Calculated properties

- tetragonal Mo$_5$Nb$_2$Ti [I4/mmm, No. 139]: LDA density of states within about 0.4 eV of the Fermi level 0.789 states/eV per atom
- Hf2Ti3Al2C3 [R-3m], neutral C vacancy (next to 6 Ti), 40-atom cell: PBEsol density of states within about 0.4 eV of the Fermi level 0.411 states/eV per atom
- monoclinic Se$_4$SnTa$_2$ [Cm, No. 8]: r2SCAN density of states within about 0.4 eV of the Fermi level 0.364 states/eV per atom
- rhombohedral Cd$_2$Cu$_6$Mg$_2$PdPt [R3m, No. 160]: PBEsol density of states within about 0.4 eV of the Fermi level 0.309 states/eV per atom, energy of mixing from Mg4PdPtCu6 and Cd4PdPtCu6 in the R-3m structure -18.95 meV/atom
- orthorhombic NiTi$_2$ [Cmcm, No. 63]: r2SCAN density of states within about 0.4 eV of the Fermi level 0.955 states/eV per atom
- trigonal Al$_3$Cu$_2$ [P$\bar{3}$m1, No. 164], rhodium-for-aluminum substitution (6-fold site), substituted fraction x = 1/18: OFR2 density of states within about 0.4 eV of the Fermi level 0.257 states/eV per atom
- cubic MgRh$_4$Sr [F$\bar{4}$3m, No. 216]: r²SCAN+D3(BJ)-ATM density of states within about 0.4 eV of the Fermi level 0.990 states/eV per atom
- orthorhombic distrontium copper trioxide [Immm, No. 71]: LDA density of states within about 0.4 eV of the Fermi level 0.130 states/eV per atom